Formula; Space group; System; Functional; Remark; Result
In2Ga2AsSb3; R-3m; -; r2SCAN; doubtful; average DOS within approximately ±0.2 eV of the Fermi level 0.547 states/eV per atom
Zr2WC2; P4/mbm; -; HSE12s; -; average DOS within approximately ±0.2 eV of the Fermi level 0.198 states/eV per atom
Ta7Ge; Pm-3, no. 200; on the lattice of V7Ge; PBEsol; -; "average DOS within approximately ±0.2 eV of the Fermi level 0.737 states/eV per atom; polycrystalline shear modulus in the Voigt-Reuss-Hill approximation 182.7 GPa; modulus of elasticity (Hill average) 494.1 GPa; c11 881.4 GPa; c12 394.9 GPa; c44 150.7 GPa"
CoAg; R-3m; +0.8% biaxial strain in the (0001) plane; LDA; -; "average DOS within approximately ±0.2 eV of the Fermi level 1.212 states/eV per atom; ⟨v_F⟩ 3.081 10⁵ m/s; spin polarization near the Fermi level -74.75 %; largest on-site spin moment 1.666 μB; magnetocrystalline anisotropy K per atom (K > 0 for an easy axis) -0.087 meV/atom; K_MCA (> 0 for an easy axis) -1.050 MJ/m³"
VCrMnGe; F-43m, no. 216; -; r2SCAN; doubtful; "average DOS within approximately ±0.2 eV of the Fermi level 0.521 states/eV per atom; ⟨v_F⟩ 2.568 10⁵ m/s; spin polarization near the Fermi level -99.71 %; polycrystalline shear modulus in the Voigt-Reuss-Hill approximation 93.79 GPa; modulus of elasticity (Hill average) 241.6 GPa; c11 265.6 GPa"
TaPt2Se3Te3; P3m1; -; LDA; -; average DOS within approximately ±0.2 eV of the Fermi level 0.463 states/eV per atom
Ti3Ru; Fm-3m, no. 225; -; vdW-DF; -; "average DOS within approximately ±0.2 eV of the Fermi level 1.310 states/eV per atom; ⟨v_F⟩ 3.038 10⁵ m/s; spin polarization near the Fermi level -16.63 %; largest on-site spin moment 1.256 μB"
Ni4AuIn; C2/m, no. 12; -; r2SCAN; -; average DOS within approximately ±0.2 eV of the Fermi level 1.198 states/eV per atom
Ru7Al; Fm-3m, no. 225; -; OFR2; doubtful; average DOS within approximately ±0.2 eV of the Fermi level 1.151 states/eV per atom
Cu7Ag2; P-31m, no. 162; +4.5% shear strain between [0001] and [1-100]; PBEsol; -; "average DOS within approximately ±0.2 eV of the Fermi level 0.272 states/eV per atom; strain energy per atom 4.054 meV/atom; shear stress 2.095 GPa"
Ta2Mo2AgCu3; P4mm, no. 99; -; SCAN; -; average DOS within approximately ±0.2 eV of the Fermi level 0.780 states/eV per atom
ordered InAu2Sb0.5As0.5; I4/mmm, no. 139; -; r2SCAN; doubtful; average DOS within approximately ±0.2 eV of the Fermi level 0.428 states/eV per atom
MgLa3Mn; Pm-3m, no. 221; -; r²SCAN-L; -; average DOS within approximately ±0.2 eV of the Fermi level 1.330 states/eV per atom
ordered CoNiGe0.5Si0.5; P4mm, no. 99; -; r2SCAN; -; "average DOS within approximately ±0.2 eV of the Fermi level 0.650 states/eV per atom; spin polarization near the Fermi level -75.97 %; largest on-site spin moment 1.158 μB"
LaPt4In; Cmmm, no. 65; -; AM05; -; average DOS within approximately ±0.2 eV of the Fermi level 0.400 states/eV per atom
BaNiPb2; Cmcm; -; HSE06; -; "average DOS within approximately ±0.2 eV of the Fermi level 0.505 states/eV per atom; polycrystalline shear modulus in the Voigt-Reuss-Hill approximation 23.86 GPa; modulus of elasticity (Hill average) 61.59 GPa; Hill-averaged Poisson ratio 0.290; polycrystalline longitudinal sound velocity 2.995 km s⁻¹; polycrystalline transverse sound velocity 1.628 km s⁻¹"